Simulation summary

HSE06 gives substitutional F on the O site adjacent to substitutional Ga on the Mg site in MgO in No. 225 (in its lowest form at each charge) (remark: the pair may not be bound; not checked against measurements) a relaxation volume in charge state +2 with the Fermi level at the valence band maximum of 3.8 Å^3, a relaxation volume in charge state +2 with the Fermi level at the conduction band minimum of 24.5 Å^3, a minimum dE_f/dε over defect orientations for biaxial tensile strain in the (001) plane, q = +2, E_F at the VBM of -68 meV/%, a maximum dE_f/dε over defect orientations for biaxial tensile strain in the (001) plane, q = +2, E_F at the VBM of -28 meV/%, a rate of change of the formation energy with uniaxial-stress tensile strain along [110], q = +2, Fermi energy at the valence band edge, lowest value over orientations of -32 meV/% and a max. dE_f/dε over orientations (uniaxial stress ∥ [110], tensile ε > 0, q = +2, E_F = E_VBM) of -13 meV/%.
HSEsol predicts that substitutional Mg on the Al site adjacent to substitutional Y on the Al site in alpha-Al2O3 (in its lowest form at each charge) (remark: not checked against measurements) has a V_rel (q = 0) of 16.2 Å^3.
r2SCAN (VASP) predicts that O substituting for Ge at an intrinsic stacking fault (ISF) on (111) in Ge in No. 227 (charge 0) has a ΔV_rel at a site remote from the fault plane of -12.6 Å^3.
r2SCAN gives substitutional Bi on the Sn site in rutile SnO2 (in its lowest form at each charge) (remark: not checked against measurements) a V_rel (q = 0) of 9.3 Å^3.
DD-r2SCAN gives substitutional Be on the Ga site adjacent to substitutional C on the O site in monoclinic Ga2O3 (in its lowest form at each charge) (remark: not checked against measurements) a relaxation volume in charge state +1 with the Fermi level at the valence band maximum of 3.6 Å^3, a relaxation volume in charge state +1 with the Fermi level at the conduction band minimum of 10.8 Å^3, a gradient of formation energy against tensile biaxial strain, (001) plane, charge +1, p-type limit (E_F at VBM) of -19 meV/% and a dE_f/dε (uniaxial stress ∥ [100], tensile ε > 0, q = +1, E_F = E_VBM) of -4 meV/%.
DD-r2SCAN gives B on Si's site next to Sc on Si's site in 4H-SiC in P63mc (in its lowest form at each charge) (remark: not checked against measurements) a relaxation volume in charge state -1 with the Fermi level at the valence band maximum of 2.6 Å^3, a relaxation volume in charge state -1 with the Fermi level at the conduction band minimum of 2.2 Å^3, a gradient of formation energy against tensile biaxial strain, (001) plane, charge -1, p-type limit (E_F at VBM) of -106 meV/%, a rate of change of the formation energy with uniaxial-stress tensile strain along [100], q = -1, Fermi energy at the valence band edge, lowest value over orientations of -44 meV/% and a max. dE_f/dε over orientations (uniaxial stress ∥ [100], tensile ε > 0, q = -1, E_F = E_VBM) of -38 meV/%.
r2SCAN predicts that substitutional Hf on the La site adjacent to a native O interstitial in A-type La2O3 (in its lowest form at each charge) (remark: not checked against measurements) has a relaxation volume in charge state +2 with the Fermi level at the valence band maximum of 6.8 Å^3 and a relaxation volume in charge state +2 with the Fermi level at the conduction band minimum of 7.4 Å^3.
DD-r2SCAN predicts that F on O's site next to a vacancy of O in alpha-quartz GeO2 in P3121 (in its lowest form at each charge) (remark: not checked against measurements) has a relaxation volume in charge state -1 with the Fermi level at the valence band maximum of -16.8 Å^3, a relaxation volume in charge state -1 with the Fermi level at the conduction band minimum of -24.4 Å^3, a gradient of formation energy against tensile biaxial strain, (001) plane, charge -1, p-type limit (E_F at VBM) of 58 meV/%, a rate of change of the formation energy with uniaxial-stress tensile strain along [100], q = -1, Fermi energy at the valence band edge, lowest value over orientations of 8 meV/% and a max. dE_f/dε over orientations (uniaxial stress ∥ [100], tensile ε > 0, q = -1, E_F = E_VBM) of 29 meV/%.
DD-r2SCAN predicts that substitutional Mg on the Hf site adjacent to substitutional Sn on the Hf site in monoclinic HfO2 (in its lowest form at each charge) (remark: the pair may not be bound; not checked against measurements) has a relaxation volume in charge state -4 with the Fermi level at the valence band maximum of 21.6 Å^3, a relaxation volume in charge state -4 with the Fermi level at the conduction band minimum of 16.6 Å^3, a gradient of formation energy against tensile biaxial strain, (001) plane, charge -4, p-type limit (E_F at VBM) of -338 meV/% and a dE_f/dε (uniaxial stress ∥ [100], tensile ε > 0, q = -4, E_F = E_VBM) of -295 meV/%.
DD-r2SCAN gives substitutional Li on the Ga site adjacent to substitutional S on the N site in wurtzite GaN in No. 186 (in its lowest form at each charge) (remark: not checked against measurements) a relaxation volume in charge state +1 with the Fermi level at the valence band maximum of 12.6 Å^3, a relaxation volume in charge state +1 with the Fermi level at the conduction band minimum of 18.7 Å^3, a gradient of formation energy against tensile biaxial strain, (001) plane, charge +1, p-type limit (E_F at VBM) of -336 meV/%, a rate of change of the formation energy with uniaxial-stress tensile strain along [100], q = +1, Fermi energy at the valence band edge, lowest value over orientations of -117 meV/% and a max. dE_f/dε over orientations (uniaxial stress ∥ [100], tensile ε > 0, q = +1, E_F = E_VBM) of -106 meV/%.
r2SCAN predicts that P on Ru's site in B2 RuAl in Pm-3m (remark: not checked against measurements) has a V_rel of 1.9 Å^3, a formation energy sensitivity to equibiaxial tensile strain in the (001) plane, ∂E_form/∂ε of -28 meV/% and a slope of defect formation energy vs. axial tensile strain, uniaxial stress in the [100] direction of -10 meV/%.
r2SCAN gives Al on Si's site next to Au on Si's site in diamond cubic Si in Fd-3m (in its lowest form at each charge) a relaxation volume in charge state -1 with the Fermi level at the valence band maximum of 6.8 Å^3, a relaxation volume in charge state -1 with the Fermi level at the conduction band minimum of 9.6 Å^3, a minimum dE_f/dε over defect orientations for biaxial tensile strain in the (001) plane, q = -1, E_F at the VBM of -95 meV/%, a maximum dE_f/dε over defect orientations for biaxial tensile strain in the (001) plane, q = -1, E_F at the VBM of -31 meV/%, a rate of change of the formation energy with uniaxial-stress tensile strain along [110], q = -1, Fermi energy at the valence band edge, lowest value over orientations of -121 meV/% and a max. dE_f/dε over orientations (uniaxial stress ∥ [110], tensile ε > 0, q = -1, E_F = E_VBM) of 33 meV/%.